DFT results

Ca₆CoNiMn₂O₁₂ (space group R32, #155) was studied in mBEEF (remark: not the ground state; doubtful: it includes the strain energy of another functional's geometry), where its formation energy per atom equals -2.58 eV/atom.
TaPd (space group P4/mmm, #123) was studied in MACE-MPA-0 (machine-learned potential), where its formation energy per atom equals -0.31 eV/atom.
RhNi₃Si₂ (space group Pmc2₁, #26) was studied in optPBE-vdW (remark: doubtful: it includes the strain energy of another functional's geometry), where its formation energy per atom equals -0.55 eV/atom.
In₅Ga₂Sb₇ (space group F222, #22) was studied in PET-MAD-S 1.6 (machine-learned potential), where its formation energy per atom equals 0.00 eV/atom.